ordered Sn0.25Ge0.75(10-10) surface (space group No. 164), H-capped slab of thickness 3.6 Å
functional: LDA
VBM depth below vacuum: 4.54 eV

GaAlPSb (space group No. 160)
functional: revPBE
remark: doubtful: it includes the strain energy of another functional's geometry
enthalpy of formation: -0.28 eV/atom

TaWS2Se2 (space group P3m1), Br substituting for Se (next to 3 W), 1 in 8
functional: LDA
remark: doubtful: the cells may differ in a second way, such as a distortion that only some of them made, so their differences needn't come from the stated change
density of states N(E) averaged over approximately E_F ± 0.4 eV: 0.415 states/eV per atom

Ba10InAl10Bi (space group No. 25), Y on the Ba site (next to 6 Al, 7 Ba, 2 Bi and 1 In), 5% Y-doped
functional: r²SCAN+rVV10
density of states N(E) averaged over approximately E_F ± 0.4 eV: 0.461 states/eV per atom